Simulation summary

formula; case; theory; remark; result
bare NiAl(110); "surface Ni atom (bonded to 6 Al and 3 Ni, and to S of the adsorbate; 0.1 Å below the adsorbate-free surface's top heavy atom; one of 2 alike) beside adsorbed atomic S, coverage 1.08 per nm²"; r2SCAN ΔSCF on r2SCAN+rVV10 geometries; its lab check passed, but had no case like this; "core-level Ni 2p3/2 binding energy (from the Fermi level, calibrated to one measured line) 852.55 eV; core-level Ni 2p3/2 binding-energy shift (relative to the substrate's own line) -0.32 eV; initial-state part of the Ni 2p3/2 shift (relative to the substrate's own line) -0.32 eV; final-state (screening) part of the Ni 2p3/2 shift (relative to the substrate's own line) 0.00 eV"
clean NiSi(010) (Pnma setting, b the shortest axis); "surface Ni atom (bonded to 4 Si, and to Cl of the adsorbate; 0.1 Å above the adsorbate-free surface's top heavy atom) beside intact adsorbed BCl3, θ = 0.89 nm⁻²"; RPBE ΔSCF on r2SCAN+rVV10 geometries; "its lab check passed, but had no case like this; the thin slab distorts; the surface is metastable, as it has a lower form; its calibration, in a metal, may not carry over; at best metastable, as a reacted form is lower"; core-level Ni 2p3/2 binding energy (from the Fermi level, calibrated to one measured line) 852.86 eV